- KTl2In3Cl6 (potassium thallium indium chloride) [C2/m]: r2SCAN+rVV10 average electron effective mass 0.42 m₀
- MnFeCo4Ga2 [R-3m]: r2SCAN meta-GGA formation energy from the elements -0.24 eV per atom
- ordered TiFeRhIn0.5Al0.5 [P-4m2]: r2SCAN meta-GGA volume dependence of the magnetic moment, ∂ln m/∂ln V 1.22, bulk modulus B 159 GPa
- RbNa2MnI6 [P1]: r2SCAN+U+rVV10 ħω_p 0.16 eV, rms Fermi velocity ⟨v_F²⟩^(1/2) 1.14 ×10⁵ m/s, minimum plasma energy ħω_p 0.12 eV, largest principal value of ω_p 0.19 eV, spin polarization of the current 100 %
- Mg2Ir5B2As [P4/mbm]: r2SCAN meta-GGA modulus of rigidity (G) 97.9 GPa, tensile modulus 257 GPa, Poisson's ratio σ 0.31, ρ 14.1 g/cc, bulk modulus B 230 GPa, universal elastic anisotropy (A_U) 0.09
- ordered Zn7Ga0.5Al0.5 [P4/mmm]: r2SCAN meta-GGA ħω_p 10.41 eV, rms Fermi velocity ⟨v_F²⟩^(1/2) 14.6 ×10⁵ m/s, product of resistivity and mean free path 6.85 ×10⁻¹⁶ Ω m², minimum plasma energy ħω_p 10.40 eV, largest principal value of ω_p 10.43 eV, best-axis ρλ 6.84 ×10⁻¹⁶ Ω m²
- Sr2Pd9Al16 [Immm]: r2SCAN meta-GGA number of electrons in occupied 4d states per Pd atom 9.3, Pd 4d-band center vs. E_F (occupied states) -4.19 eV, number of electrons in occupied 3p states per Al atom 2.2, Al 3p-band center vs. E_F (occupied states) -3.59 eV
- AcGa(PO4)2 [P-3]: r2SCAN meta-GGA energy above the hull (EAH) 17 meV atom⁻¹, atomisation energy per atom 5.79 eV per atom, ρ 5.49 g/cc, ΔH_f (incl. SOC) -2.803 eV per atom
- K2BeF4 (potassium beryllium fluoride) [Pnma]: r2SCAN shifted to the HSE06 gap direct absorption edge (α = 1 μm⁻¹) 9.81 eV, calculated E_onset − E_g 0.36 eV, direct absorption edge (α = 10 μm⁻¹) 10.40 eV, absorption coefficient at 589 nm from direct transitions 0.00 per μm, ideal solar cell efficiency η (thickness L = 0.5 μm, direct absorption) 0.0 %
- Hf3Co2NiGa3 intermetallic [P-62m]: r2SCAN meta-GGA magnitude of the spin contribution to the cobalt magnetic moment in the presence of SOC 0.88 Bohr magnetons
- C10H18AgN3O6 [P-1]: HSE06 hybrid DFT calculated minimum direct energy gap 2.00 eV, calculated band gap with SOC 2.00 eV
- Hf2ZrPd4Sb4 [I-42m]: r2SCAN meta-GGA Hf-site V_zz -1.32 ×10²¹ V/m², EFG asymmetry (Hf) 0.00, absolute value of eQV_zz/h at the hafnium nucleus 108 MHz, highest Hf NQR frequency 23.1 MHz, Zr-site V_zz -1.83 ×10²¹ V/m², EFG asymmetry (Zr) 0.00
- Y5As3 [P63/mcm]: r2SCAN meta-GGA net magnetic moment μ 0.00 μB per atom
- CaCoIr intermetallic [Imma]: r2SCAN meta-GGA volume dependence of the magnetic moment, ∂ln m/∂ln V 0.84, bulk modulus B 120 GPa
- HfNbSe4 [C2/m]: r2SCAN+rVV10 formation energy from the elements -1.21 eV per atom
- Sc6CuP2 (scandium copper phosphide) [P-62m]: r2SCAN meta-GGA ħω_p 2.32 eV, rms Fermi velocity ⟨v_F²⟩^(1/2) 2.73 ×10⁵ m/s, product of resistivity and mean free path 25.7 ×10⁻¹⁶ Ω m², minimum plasma energy ħω_p 1.72 eV, largest principal value of ω_p 3.19 eV, best-axis ρλ 13.8 ×10⁻¹⁶ Ω m²